Simulation summary

* film of cubic titanium carbide (100) on tetragonal Ba3In2O6 (001): r²SCAN+rVV10 with HSE06 band edges (remark: this method failed a lab check: a barrier's change between two metals on one substrate) electron barrier height -0.394 eV, hole barrier height 2.51 eV
* Fm-3m Ag(110) on R-3m CuFeO2(01-12): r²SCAN+rVV10 with HSE06 band edges (remark: this method failed a lab check: a barrier's change between two metals on one substrate) electron barrier height 0.733 eV, hole barrier height 0.983 eV
* cubic LuPd (110) on cubic ruthenium monosilicide (110): r²SCAN+rVV10 shortest nearest-neighbour distance across the interface 2.34 angstrom, interface dipole Δ -1.71 eV
* hexagonal tungsten diselenide (0001) on tetragonal Ba2TiSi2O8 (100): r²SCAN+rVV10 work of separation W_sep 0.269 J m-2, shortest nearest-neighbour distance across the interface 2.93 angstrom, interface dipole Δ 0.343 eV
* cubic indium antimonide (110) on a cubic gallium nitride (110) substrate: r²SCAN+rVV10 with HSE06 band edges hole barrier from InSb into GaN 1.82 eV
* P63/mmc Er(0001) on R-3m TlBiTe2(0001): r²SCAN+rVV10 shortest nearest-neighbour distance across the interface 2.89 angstrom, interface dipole Δ -0.149 eV
* monolayer WSSe (Se side down) on ZrN(100): r²SCAN+rVV10 with HSE06 band edges (remark: this method failed a lab check: a barrier's change between two contacts, against spectra) electron barrier height 0.288 eV, hole barrier height 1.64 eV
* amorphous Ti0.6La0.4O1.54N0.17 gate dielectric on 4H-SiC: r²SCAN with hybrid band edges (remark: a learned potential made the glass) hole barrier from 4H-SiC into Ti0.6La0.4O1.54N0.17 1.56 eV
* cubic vanadium (110) on orthorhombic zirconia (110): r²SCAN+rVV10 shortest nearest-neighbour distance across the interface 1.93 angstrom, interface dipole Δ 2.41 eV
* zinc sulfide–aluminum phosphide heterointerface (substrate: Al0.3125Ga0.6875P(110)): HSE06 + SOC (remark: this method failed a lab check: barrier for electrons) electron barrier from ZnS into AlP -0.372 eV
* CoSr in contact with amorphous zirconia: r2SCAN (remark: a learned potential made the glass) work function Φ of the detached electrode 2.68 eV, unrelaxed work of separation 2.64 J m-2
* Pm-3m ZrIr3(100) on P4/mmm CoPt(001): r²SCAN+rVV10 work of separation W_sep 6.24 J m-2, shortest nearest-neighbour distance across the interface 2.56 angstrom, work function difference (ZrIr3 minus CoPt) 0.654 eV
* Cd2Ge2AsP3 (space group #5): r2SCAN heat of formation -0.16 eV/atom
* cubic lithium (110) on cubic zinc telluride (110): r²SCAN+rVV10 (remark: this method failed a lab check: work of separation) work of separation W_sep 1.09 J m-2
* Fm-3m CoSi2(110) on Pm-3m SrTiO3(100), fit 2: r²SCAN+rVV10 with HSE06 band edges (remark: this method failed a lab check: a barrier's change between two metals on one substrate) electron barrier height 0.328 eV, hole barrier height 3.01 eV
* cubic Sr3SnO (110) on cubic titanium nitride (100): r²SCAN+rVV10 work of separation W_sep 0.649 J m-2, shortest nearest-neighbour distance across the interface 2.57 angstrom, work function difference (Sr3SnO minus TiN) -0.892 eV
* I-4 ZnGa2Se4(100) on P63mc InN(10-10): r²SCAN+rVV10 work of separation W_sep 0.605 J m-2, shortest nearest-neighbour distance across the interface 1.89 angstrom, interface dipole Δ 0.703 eV
* hexagonal neodymium (0001) on cubic lanthanum monoselenide (100): r²SCAN+rVV10 work of separation W_sep 1.50 J m-2, shortest nearest-neighbour distance across the interface 2.98 angstrom, work function difference (Nd minus LaSe) 1.15 eV
* InGeSe (space group #166): r²SCAN+rVV10 cell volume per atom 27.3 Å^3/atom
* cubic lanthanum tristannide (111) on trigonal lanthanum oxide (0001): r²SCAN+rVV10 shortest nearest-neighbour distance across the interface 2.28 angstrom, interface dipole Δ 0.224 eV
* orthorhombic barium chloride (100) on tetragonal tin dioxide (110), lattice match 3: r²SCAN+rVV10 work of separation W_sep 0.875 J m-2, shortest nearest-neighbour distance across the interface 2.43 angstrom, interface dipole Δ -0.671 eV
* ZrSb (space group #198): r2SCAN modulus of rigidity 61 GPa, elastic modulus 155 GPa
* ruthenium (0001) on lanthanum oxyorthosilicate (100) (X1 oxyorthosilicate structure): r²SCAN+rVV10 (remark: this method failed a lab check: a work of adhesion's change between two substrates) work of separation W_sep 1.09 J m-2, W_ad (capped at 2γ_metal) 1.09 J m-2, wetting angle θ 132 °
* P42/mnm GeO2(110) on I4/m Ba2CaWO6(110): r²SCAN+rVV10 with HSE06 band edges hole barrier from GeO2 into Ba2CaWO6 -0.215 eV, electron barrier from Ba2CaWO6 into GeO2 -0.710 eV
* monoclinic hafnium trisulfide (001) on a monoclinic aluminum niobate (001) substrate: r²SCAN+rVV10 with HSE06 band edges hole barrier from HfS3 into AlNbO4 1.64 eV, electron barrier from AlNbO4 into HfS3 -1.53 eV
* cubic magnesium oxide (100) on cubic carbon (111): r²SCAN+rVV10 work of separation W_sep 0.843 J m-2, shortest nearest-neighbour distance across the interface 1.48 angstrom, interface dipole Δ -2.08 eV
* tetragonal strontium hydride bromide (001) on a hexagonal molybdenum diselenide (0001) substrate: r²SCAN+rVV10 with HSE06 band edges hole barrier from SrHBr into MoSe2 -1.60 eV, electron barrier from MoSe2 into SrHBr 1.77 eV
* hexagonal tantalum disilicide (0001) on orthorhombic platinum silicide (101): r²SCAN+rVV10 work of separation W_sep 3.55 J m-2, shortest nearest-neighbour distance across the interface 2.37 angstrom, work function difference (TaSi2 minus PtSi) -0.823 eV
* cubic copper (100) on orthorhombic Bi2GeO5 (100): r²SCAN+rVV10 (remark: this method failed a lab check: work of separation) work of separation W_sep 1.30 J m-2
* rhombohedral chromium germanium telluride (0001) on a cubic germanium (111) substrate: r²SCAN+rVV10 with HSE06 band edges hole barrier from CrGeTe3 into Ge -0.403 eV
* film of hexagonal niobium digermanide (10-10) on tetragonal calcium hydride iodide (001): r²SCAN+rVV10 with HSE06 band edges (remark: this method failed a lab check: a barrier's change between two metals on one substrate) electron barrier height 0.695 eV, hole barrier height 3.22 eV
* P4mm PbTiO3(100) on F-43m DyNiSb(100): r²SCAN+rVV10 with HSE06 band edges (remark: 4f levels left out) hole barrier from PbTiO3 into DyNiSb -2.55 eV, electron barrier from DyNiSb into PbTiO3 -0.124 eV